Relaxed structures from a DFT study of Si on P's site at the Al core of the 30° Shockley partial in AlP (F-43m)

They can include metastable forms and reference structures, such as a clean host or a free molecule. Learned potentials proposed many of the starting structures, and made any amorphous part.

The defect in the dipole's cell (Al288P287Si, charge -1), relaxed in r2SCAN:
576
Lattice="20.7067 -18.9869 0.9243 19.6401 18.9869 -0.847 0 0 15.4947" pbc="T T T"
P 12.067 9.08 -0.366
Al 27.741 9.869 -0.306
P 16.601 5.92 -0.201
P 23.322 5.913 -0.173
Al 18.843 6.705 -0.17
Al 25.553 6.697 -0.227
P 18.815 9.074 -0.184
P 25.518 9.069 -0.23
Al 14.323 9.859 -0.245
Al 21.052 9.861 -0.179
P 14.351 12.225 -0.219
Al 16.592 13.033 -0.151
Al 23.283 13.018 -0.175
Al 23.393 3.542 -0.118
P 21.052 12.232 -0.145
P 16.656 15.403 -0.069
P 23.306 15.39 -0.101
Al 14.694 0.402 0.035
Al 21.282 0.385 0.023
Al 18.903 16.208 -0.043
P 12.531 -0.445 0.125
Al 25.95 -2.76 0.21
Al 12.554 -2.82 0.271
Al 10.358 -6.08 0.448
Al 30.547 -5.858 0.449
P 30.566 -3.466 0.351
P 10.394 -3.753 0.452
P 8.099 -6.76 0.57
Al 5.879 -2.793 0.682
Al 32.843 -2.709 0.771
P 5.934 -0.409 0.815
Al 3.775 0.429 0.921
P 39.829 -0.407 1.033
Al 37.605 0.39 1.09
P 33.019 -0.362 1.214
P 4.089 2.785 1.159
Al 6.362 3.555 1.223
P 6.421 5.927 1.323
Al 33.319 3.619 1.42
P 33.349 5.986 1.46
Al 8.681 6.691 1.496
Al 10.944 9.905 1.548
P 9.254 -0.592 1.611
P 11.03 2.714 1.606
P 31.089 2.924 1.572
P 13.216 5.916 1.645
Al 28.883 6.764 1.602
P 28.866 9.125 1.618
Al 13.27 3.547 1.719
P 26.672 5.927 1.706
Al 15.466 6.703 1.725
P 15.451 9.071 1.703
Al 24.403 9.855 1.715
P 24.395 12.226 1.746
P 29.007 -0.414 1.847
P 17.797 2.758 1.822
P 24.51 2.757 1.826
Al 20.035 3.545 1.833
Al 26.735 3.551 1.759
P 19.966 5.914 1.774
Al 22.202 6.7 1.763
P 22.17 9.071 1.753
Al 17.694 9.866 1.752
P 17.709 12.237 1.787
Al 19.947 13.029 1.804
Al 24.643 0.387 1.937
P 20.001 15.401 1.886
Al 22.235 16.206 1.864
P 15.72 -0.4 2.026
P 22.417 -0.407 1.966
Al 11.358 0.385 1.98
Al 17.943 0.393 1.978
P 18.098 -16.216 2.13
Al 20.325 -15.417 2.091
P 20.326 -3.56 2.101
Al 15.85 -2.769 2.131
Al 22.563 -2.773 2.103
P 20.393 -13.042 2.166
Al 22.631 -12.254 2.174
Al 15.937 -12.238 2.225
P 15.941 -9.867 2.249
P 22.656 -9.88 2.2
Al 18.172 -9.085 2.204
Al 24.901 -9.092 2.241
P 18.15 -6.714 2.187
P 24.893 -6.72 2.212
Al 20.385 -5.929 2.169
P 13.632 -3.571 2.23
P 27.097 -3.555 2.186
Al 29.342 -2.727 2.218
Al 31.074 0.644 2.172
Al 13.674 -5.944 2.268
Al 27.141 -5.923 2.278
Al 9.223 -2.897 2.303
P 29.41 -9.908 2.378
Al 11.468 -9.11 2.377
P 11.453 -6.746 2.409
P 31.67 -6.694 2.419
Al 6.98 -5.979 2.517
Al 33.932 -5.932 2.623
P 6.997 -3.613 2.568
Al 7.245 0.398 2.623
P 33.984 -3.562 2.703
Al 36.251 -2.779 2.802
P 2.758 -0.405 2.872
Al 0.545 0.403 2.929
P 36.477 -0.412 3.005
Al 34.251 0.36 3.116
P 7.545 2.719 3.143
P 34.394 2.759 3.324
Al 32.237 6.748 3.414
Al 9.825 3.465 3.478
Al 30.037 3.676 3.544
P 9.82 5.858 3.461
P 29.991 6.03 3.532
P 12.067 9.08 3.507
Al 12.065 6.695 3.56
Al 25.555 6.71 3.645
P 25.524 9.082 3.643
Al 14.318 9.871 3.625
Al 27.749 9.886 3.566
P 14.338 12.246 3.65
P 14.406 2.752 3.694
P 27.855 2.76 3.687
Al 16.658 3.54 3.742
P 16.597 5.909 3.674
P 23.325 5.919 3.699
Al 18.84 6.701 3.705
P 18.818 9.072 3.69
Al 21.056 9.863 3.695
P 21.067 12.236 3.729
Al 16.587 13.033 3.726
Al 23.3 13.029 3.699
Al 27.971 0.37 3.819
P 21.163 2.756 3.779
Al 23.391 3.547 3.754
P 16.643 15.403 3.818
P 23.357 15.407 3.771
Al 18.889 16.205 3.834
P 19.083 -0.405 3.909
P 25.741 -0.404 3.901
Al 14.538 0.392 3.93
Al 21.302 0.388 3.891
P 21.437 -16.209 4.022
Al 23.68 -15.412 4.029
Al 19.203 -2.772 4.029
P 12.277 -0.409 4.046
Al 16.974 -15.427 4.078
P 17.039 -13.045 4.148
P 23.753 -13.039 4.113
Al 19.27 -12.254 4.11
P 19.289 -9.878 4.138
Al 21.527 -9.09 4.133
P 21.512 -6.718 4.114
Al 17.031 -5.933 4.126
Al 23.756 -5.932 4.136
P 16.978 -3.564 4.063
P 23.7 -3.563 4.061
Al 25.943 -2.764 4.093
Al 26.002 -12.253 4.175
P 26.036 -9.876 4.191
Al 14.825 -9.093 4.198
P 14.805 -6.724 4.189
P 28.3 -6.696 4.239
P 30.575 -3.457 4.224
Al 12.49 -2.775 4.15
P 12.599 -9.88 4.285
Al 28.288 -9.082 4.291
Al 10.304 -5.918 4.329
Al 30.549 -5.855 4.324
P 10.255 -3.509 4.341
P 8.091 -6.733 4.444
Al 5.956 -2.79 4.55
Al 32.873 -2.745 4.647
P 6.235 -0.415 4.641
Al 3.968 0.396 4.767
Al 31.129 0.646 4.764
P 39.753 -0.406 4.911
Al 37.532 0.395 4.981
P 4.124 2.766 5.024
P 33.196 -0.427 5.078
Al 6.384 3.544 5.08
P 6.43 5.92 5.185
Al 33.34 3.62 5.285
P 33.357 5.985 5.334
Al 8.686 6.69 5.363
Al 10.944 9.904 5.421
P 10.984 2.684 5.506
P 31.13 2.904 5.46
P 13.204 5.898 5.522
Al 28.879 6.766 5.481
P 28.864 9.127 5.49
Al 13.246 3.522 5.602
Al 26.73 3.552 5.613
P 19.967 5.914 5.647
P 26.668 5.928 5.575
Al 15.457 6.694 5.595
Al 22.203 6.699 5.637
P 15.447 9.065 5.568
P 22.169 9.069 5.628
Al 17.692 9.861 5.624
Al 24.401 9.852 5.59
P 24.39 12.221 5.626
P 17.802 2.758 5.693
P 24.505 2.758 5.695
Al 20.038 3.545 5.706
P 17.71 12.233 5.657
Al 19.949 13.028 5.672
P 20.006 15.401 5.75
Al 22.241 16.21 5.722
P 15.737 -0.406 5.837
P 22.402 -0.409 5.847
P 29.184 -0.355 5.752
Al 17.954 0.392 5.821
Al 24.621 0.388 5.819
P 18.081 -16.215 6.003
Al 20.314 -15.416 5.965
P 20.388 -13.041 6.04
Al 22.626 -12.246 6.048
Al 20.384 -5.93 6.045
P 20.323 -3.561 5.98
Al 15.851 -2.774 5.987
Al 22.559 -2.774 5.98
Al 15.942 -12.235 6.1
P 15.942 -9.865 6.129
P 22.656 -9.873 6.073
Al 18.173 -9.085 6.08
Al 24.902 -9.086 6.117
P 18.149 -6.714 6.066
P 24.901 -6.711 6.086
Al 13.677 -5.95 6.125
P 13.634 -3.579 6.061
P 27.121 -3.535 6.058
Al 29.371 -2.696 6.101
Al 11.235 0.375 6.065
P 29.411 -9.909 6.249
Al 11.465 -9.112 6.219
P 11.454 -6.75 6.213
Al 27.15 -5.91 6.153
P 31.667 -6.696 6.294
Al 6.974 -5.988 6.404
Al 9.194 -2.892 6.406
Al 33.927 -5.93 6.509
P 6.974 -3.627 6.483
P 33.97 -3.56 6.605
Al 36.236 -2.77 6.69
P 2.783 -0.399 6.669
Al 0.563 0.403 6.748
Al 7.12 0.419 6.715
P 36.424 -0.4 6.916
Al 34.193 0.414 7.047
P 7.505 2.754 7.041
P 9.207 -0.583 7.085
P 34.398 2.79 7.206
P 9.811 5.87 7.336
Al 32.23 6.758 7.285
Al 9.801 3.482 7.366
Al 30.017 3.632 7.401
P 29.995 6 7.394
Al 12.061 6.696 7.433
P 12.066 9.079 7.379
Al 27.74 9.871 7.441
P 16.6 5.92 7.546
Al 25.552 6.698 7.521
P 25.517 9.07 7.518
Al 14.322 9.86 7.494
P 14.349 12.228 7.514
Al 27.995 0.408 7.641
P 14.43 2.757 7.564
P 27.828 2.778 7.552
Al 23.392 3.543 7.63
Al 16.669 3.555 7.611
P 23.32 5.914 7.575
Al 18.842 6.705 7.578
P 18.814 9.074 7.565
Al 21.052 9.861 7.569
P 21.052 12.232 7.605
Al 16.592 13.033 7.595
Al 23.283 13.018 7.574
P 23.306 15.39 7.649
P 25.767 -0.395 7.747
P 21.16 2.754 7.654
P 16.655 15.403 7.686
Al 18.903 16.207 7.704
P 19.051 -0.402 7.788
Al 14.693 0.402 7.783
Al 21.28 0.384 7.771
P 21.443 -16.21 7.884
Al 23.688 -15.414 7.888
P 16.96 -3.557 7.938
P 23.706 -3.558 7.931
Al 19.19 -2.769 7.904
P 12.531 -0.445 7.872
Al 16.982 -15.42 7.961
P 17.042 -13.04 8.024
P 23.755 -13.042 7.977
Al 19.272 -12.251 7.987
Al 26.006 -12.264 8.042
P 19.292 -9.876 8.012
Al 21.529 -9.089 8.008
P 21.516 -6.717 7.987
Al 17.021 -5.929 8.001
Al 23.758 -5.928 8.009
Al 12.554 -2.82 8.019
Al 25.951 -2.757 7.961
P 26.035 -9.886 8.062
Al 14.814 -9.086 8.072
P 14.789 -6.714 8.065
P 28.295 -6.705 8.113
P 30.563 -3.476 8.103
P 12.579 -9.857 8.157
Al 28.285 -9.09 8.164
Al 10.358 -6.08 8.196
Al 30.544 -5.866 8.202
P 10.394 -3.753 8.2
P 8.098 -6.758 8.318
Al 5.879 -2.793 8.43
Al 32.835 -2.71 8.542
P 5.934 -0.409 8.563
Al 3.775 0.428 8.67
P 39.826 -0.406 8.764
Al 37.603 0.393 8.83
P 32.989 -0.357 8.916
P 4.088 2.784 8.907
Al 6.362 3.553 8.971
P 6.419 5.924 9.071
Al 33.32 3.622 9.168
P 33.348 5.988 9.2
Al 8.68 6.687 9.244
P 31.094 2.92 9.323
Al 28.884 6.763 9.345
Al 10.941 9.897 9.295
P 9.254 -0.593 9.361
P 11.03 2.715 9.353
P 13.215 5.917 9.393
P 15.449 9.075 9.446
P 28.866 9.124 9.361
Al 13.27 3.547 9.466
Al 26.736 3.55 9.506
P 19.966 5.915 9.522
P 26.673 5.926 9.45
Al 15.465 6.705 9.47
Al 22.202 6.7 9.512
P 22.17 9.071 9.502
Al 17.692 9.868 9.5
Al 24.403 9.855 9.463
P 17.705 12.239 9.535
P 24.395 12.226 9.494
P 29.009 -0.437 9.589
P 17.797 2.758 9.569
P 24.511 2.757 9.57
Al 20.035 3.545 9.581
Al 19.943 13.031 9.551
P 19.997 15.404 9.636
Al 22.232 16.206 9.612
P 22.42 -0.407 9.71
Al 11.358 0.386 9.727
Al 17.943 0.393 9.726
Al 24.647 0.386 9.68
Al 20.325 -15.417 9.836
P 20.327 -3.559 9.847
P 15.72 -0.399 9.773
P 18.099 -16.214 9.874
P 20.393 -13.042 9.913
Al 22.63 -12.255 9.92
P 22.654 -9.882 9.947
P 18.151 -6.714 9.934
Al 20.386 -5.929 9.916
P 27.087 -3.563 9.932
Al 15.851 -2.769 9.878
Al 22.564 -2.773 9.85
Al 15.936 -12.236 9.973
P 15.941 -9.865 9.996
Al 18.172 -9.085 9.951
Al 24.898 -9.096 9.988
P 24.888 -6.724 9.959
Al 13.674 -5.944 10.016
Al 27.134 -5.93 10.028
P 13.633 -3.571 9.977
Al 29.334 -2.749 9.974
Al 31.057 0.647 9.965
P 29.407 -9.914 10.125
Al 11.468 -9.111 10.126
Al 9.223 -2.898 10.052
P 11.453 -6.746 10.157
P 31.666 -6.708 10.167
Al 6.98 -5.979 10.265
P 6.997 -3.613 10.317
Al 33.93 -5.945 10.362
P 33.978 -3.593 10.443
Al 7.243 0.397 10.373
Al 36.231 -2.77 10.552
P 2.749 -0.405 10.616
P 36.486 -0.408 10.729
Al 0.532 0.402 10.672
Al 34.25 0.361 10.85
P 7.544 2.718 10.892
P 34.407 2.775 11.054
Al 9.824 3.463 11.226
P 9.819 5.856 11.209
Al 32.238 6.742 11.163
Al 30.033 3.676 11.29
P 29.989 6.034 11.272
Al 12.064 6.693 11.308
P 12.066 9.077 11.256
Al 27.751 9.884 11.312
P 14.406 2.753 11.442
P 27.852 2.758 11.43
P 16.595 5.912 11.421
P 23.326 5.918 11.446
Al 25.557 6.708 11.392
P 18.816 9.073 11.437
P 25.525 9.081 11.39
Al 14.317 9.87 11.373
Al 21.054 9.864 11.443
P 14.334 12.241 11.397
Al 23.298 13.03 11.447
P 21.164 2.756 11.525
Al 16.657 3.542 11.489
Al 23.393 3.546 11.5
Al 18.839 6.702 11.452
P 21.064 12.238 11.476
Al 16.579 13.038 11.473
P 23.355 15.408 11.519
P 25.743 -0.403 11.64
Al 21.304 0.387 11.636
Al 27.982 0.37 11.558
P 16.632 15.408 11.564
Al 18.877 16.21 11.582
P 19.085 -0.404 11.655
Al 14.538 0.393 11.677
P 21.432 -16.21 11.768
Al 16.974 -15.414 11.822
Al 23.675 -15.415 11.776
P 16.978 -3.564 11.81
P 23.698 -3.563 11.808
Al 19.204 -2.772 11.776
Al 25.942 -2.763 11.841
P 12.278 -0.409 11.793
P 17.045 -13.035 11.895
P 23.749 -13.043 11.86
Al 25.998 -12.259 11.923
Al 19.273 -12.249 11.858
P 19.291 -9.874 11.885
P 26.029 -9.885 11.938
Al 14.825 -9.093 11.946
Al 21.528 -9.088 11.881
P 14.805 -6.725 11.936
P 21.512 -6.717 11.861
Al 17.032 -5.933 11.873
Al 23.755 -5.932 11.884
Al 12.491 -2.775 11.898
P 12.601 -9.884 12.032
Al 28.28 -9.096 12.039
P 28.286 -6.717 11.987
P 30.548 -3.502 11.963
Al 10.305 -5.92 12.078
Al 30.531 -5.878 12.071
P 10.256 -3.51 12.089
P 8.092 -6.735 12.191
Al 5.954 -2.791 12.298
Al 32.847 -2.762 12.38
P 6.227 -0.414 12.389
Al 3.959 0.395 12.515
Al 31.086 0.664 12.57
P 39.743 -0.402 12.657
Al 37.514 0.393 12.727
Si 33.177 -0.438 12.829
P 4.12 2.765 12.772
Al 6.381 3.542 12.828
P 6.428 5.917 12.933
Al 33.342 3.596 13.03
P 33.359 5.973 13.08
Al 8.684 6.687 13.112
P 31.114 2.937 13.209
Al 28.882 6.766 13.225
P 28.865 9.126 13.237
Al 10.941 9.902 13.169
P 10.984 2.684 13.254
P 13.203 5.898 13.271
P 26.67 5.928 13.321
Al 15.456 6.696 13.343
P 15.445 9.067 13.318
Al 24.402 9.851 13.337
P 17.803 2.758 13.44
P 24.504 2.757 13.441
Al 13.246 3.523 13.35
Al 26.729 3.551 13.355
P 19.968 5.914 13.394
Al 22.204 6.699 13.383
P 22.169 9.069 13.375
Al 17.69 9.864 13.371
P 17.707 12.235 13.402
P 24.39 12.22 13.372
Al 19.945 13.031 13.419
P 29.134 -0.361 13.506
Al 20.039 3.545 13.452
P 20.002 15.404 13.495
Al 22.237 16.211 13.469
P 15.738 -0.406 13.584
P 22.402 -0.409 13.594
Al 17.956 0.393 13.568
Al 24.623 0.385 13.558
P 18.074 -16.213 13.749
Al 20.306 -15.418 13.712
P 20.323 -3.561 13.728
Al 15.852 -2.774 13.734
Al 22.559 -2.775 13.727
P 20.387 -13.042 13.788
Al 15.939 -12.237 13.847
Al 22.625 -12.248 13.795
P 22.655 -9.875 13.821
Al 18.173 -9.085 13.828
P 18.149 -6.713 13.814
P 24.897 -6.714 13.834
Al 20.384 -5.93 13.793
P 13.635 -3.58 13.809
P 27.117 -3.54 13.804
Al 29.371 -2.696 13.834
Al 11.235 0.375 13.812
P 15.942 -9.865 13.876
Al 24.9 -9.088 13.864
Al 13.678 -5.951 13.872
Al 27.146 -5.913 13.899
P 29.409 -9.914 13.997
Al 11.468 -9.115 13.966
P 11.455 -6.752 13.961
P 31.665 -6.703 14.041
Al 6.975 -5.99 14.151
P 6.974 -3.628 14.23
Al 9.194 -2.893 14.152
Al 33.929 -5.942 14.266
P 33.969 -3.588 14.349
Al 36.217 -2.762 14.435
P 2.774 -0.397 14.418
Al 0.551 0.403 14.498
Al 7.118 0.419 14.46
P 36.445 -0.398 14.684
P 9.206 -0.583 14.83
Al 34.203 0.425 14.796
P 7.505 2.754 14.788
P 34.405 2.804 14.969
Al 32.235 6.752 15.029
Al 9.801 3.482 15.114
Al 30.008 3.647 15.144
P 9.811 5.87 15.085
P 29.994 6.011 15.147
Al 12.061 6.697 15.182
P 14.431 2.757 15.311
P 27.822 2.782 15.3
Al 27.97 0.412 15.387
P 21.161 2.753 15.402
Al 16.669 3.555 15.358
P 19.052 -0.401 15.536
P 25.751 -0.399 15.5
P 21.439 -16.21 15.631
Al 23.684 -15.415 15.636
Al 16.981 -15.414 15.711
P 23.755 -13.042 15.725
Al 19.274 -12.249 15.733
P 21.516 -6.717 15.735
Al 17.021 -5.929 15.748
P 16.96 -3.557 15.686
P 23.705 -3.56 15.68
Al 19.191 -2.769 15.651
P 17.046 -13.035 15.772
Al 26.006 -12.263 15.79
P 19.294 -9.874 15.76
P 26.036 -9.884 15.809
Al 14.815 -9.087 15.819
Al 21.53 -9.088 15.756
P 14.789 -6.715 15.813
Al 23.758 -5.929 15.756
P 12.581 -9.861 15.905
Al 28.286 -9.087 15.91
P 28.297 -6.702 15.859
